crystal & symmetry & functional & result \\
\hline
Al2YLa & Fm-3m & r2SCAN meta-GGA & mean Bader charge (La) 1.01 e; mean Bader charge (Y) 1.41 e; mean Bader charge (Al) -1.21 e \\
Rh2MgSc & P4/mmm & r2SCAN meta-GGA & shear modulus 66.4 GPa; Young's modulus 172 GPa; Poisson ratio 0.29; density 7.32 g/cm³; hydrostatic bulk modulus 138 GPa; universal anisotropy index 0.01 \\